Crystal & Symmetry & Case & Method & Remark & Work function [eV] \\
\hline
Mn2VS4(001) surface & C2/m, #12 & 15.6 Å thick film & r2SCAN meta-GGA & doubtful & 5.28 \\
Sc4InC2S(11-20) surface & P-6m2, #187 & 6.7 Å thick film & DFT (PBEsol) & - & 3.07 \\
IrRhPd(0001) surface & P-3m1, #164 & 13.3 Å thick film & HSE06 hybrid DFT & - & 5.09 \\
PtNiCu2Al6(010) surface & Cm, #8 & 4.1 Å thick film & r2SCAN meta-GGA & - & 4.69 \\
Ti3In3Al2 & - & (10-10)-cut slab, with a thickness of about 13 Å, orientation given in the ordered crystal's own axes & SOGGA & - & 3.90 \\
Zr4Ta2C5(010) surface & C2/m, #12 & 9.7 Å thick film & BLYP & - & 3.07 \\
TiAgAl2(100) surface & I-4m2, #119 & 9.7 Å thick film & WC & - & 4.18 \\
Ca5Mg & P-6m2 & (11-20) surface, 5.7 Å film & r2SCAN meta-GGA & - & 2.83 \\
AuGa & - & (10-10) film, about 10 Å thick, with In for the outermost Ga & HSEsol+SOC & - & 4.15 \\
SrAu2Sn2(100) surface & P21/m, #11 & 9.5 Å thick film & MS1 & - & 3.88 \\
Pd2AuSi4(10-11) surface & R-3m, #166 & 10.0 Å thick film & r2SCAN+SOC & - & 4.91 \\
Ti4CO5(100) surface & C2/m, #12 & 12.2 Å thick film & DFT-LDA & doubtful & 3.79 \\
Ni2Se3(10-11) surface & R-3c, #167 & 7.5 Å thick film & r2SCAN meta-GGA & - & 5.39 \\
CaPt2AlSi(100) surface & P4/nmm, #129 & 4.1 Å thick film & r2SCAN meta-GGA & doubtful & 3.42 \\
IrAl3(010) surface & Cmcm, #63 & 9.5 Å thick film & v2-sregTM & - & 4.51 \\
RuRh8 & - & (100)-cut slab, thickness ≈ 8 Å, indexed as {110} in the underlying cubic cell, Ni substituted for the outermost Rh & DFT (PBEsol) & - & 4.75 \\
ZrMnGe & - & (001)-cut slab, ca. 14 Å thick, in the ordered crystal's own setting, outermost Zr sites occupied by Hf & SOGGA & doubtful & 3.38 \\
TiNi4Al5(101) surface & P4/mmm, #123 & 11.2 Å thick film & DFT-LDA & - & 4.59 \\
Ta2VRu5 & Pbam & (100) surface, 5.3 Å film & BEEF-vdW & - & 4.42 \\
BaAuZnIn(11-20) surface & R3m, #160 & 9.1 Å thick film & HSE06 hybrid DFT & doubtful: this k-mesh is coarse for a metal & 3.13 \\
Ti2AlO5(001) surface & Cmcm, #63 & 14.5 Å thick film & BLYP+U & - & 3.20 \\
Y2Sb(101) surface & P4/nmm, #129 & 11.7 Å thick film & r2SCAN meta-GGA & - & 2.85 \\
AuAg & Imma & (001) surface, 14.2 Å film & MS-B86bl & - & 4.59 \\
BaAg4Sb2(100) surface & P42/mnm, #136 & 8.5 Å thick film & HISS & doubtful & 4.25 \\